crystal  symmetry  case  method  calculated band-gap energy [eV]
Hf3As4  C2/m  -  BLYP  0.00
Na₂AgTlF₆  R3  -3% biaxial strain in the (11-20) plane, other dimensions held  r2SCAN meta-GGA  1.10